First-principles data

Fe [I4/mmm, No. 139], -3.6% biaxial strain parallel to (110), zero out-of-plane strain by PET-OMat-S (machine-learned potential) (remark: doubtful) => energy relative to the unstrained cell 42.03 meV/atom, mean in-plane stress, positive in tension -20.94 GPa